Calculated properties

* amorphous InGaZnO$_4$ (a-InGaZnO$_4$), H atom (neighbours In at 1.86 Å (which has 5 O), In at 1.88 Å (4 O); nearest O at 2.63 and 2.63 Å) at an O vacancy holding one H (charge +1; as H on metal; the missing O was bonded to 2 In and 1 Zn; nearest metals In at 2.1 Å, In at 2.1 Å, Zn at 2.3 Å, Ga at 2.9 Å and Zn at 3.1 Å): LAK on r2SCAN geometries (remark: such values missed their lab check, which had only other elements; a learned potential made the glass; the structure isn't a minimum in HSE06) ²H quadrupolar coupling constant (C_Q) 0.071 MHz, electric-field-gradient (EFG) asymmetry η 0.14
* amorphous In$_2$O$_3$ (a-In$_2$O$_3$), H atom (neighbours In at 1.86 Å (which has 5 O), In at 1.87 Å (5 O); nearest O at 2.40 and 2.54 Å) at interstitial H (charge -1; as H on metal; nearest metals In at 1.9 Å, In at 1.9 Å, In at 2.7 Å, In at 2.7 Å and In at 3.4 Å): HSE06 on r2SCAN geometries (remark: such values missed their lab check, which had only other elements; a learned potential made the glass; usually not the lowest form at this charge; includes a lasting rearrangement of the glass) ²H quadrupolar coupling constant (C_Q) 0.074 MHz, electric-field-gradient (EFG) asymmetry η 0.09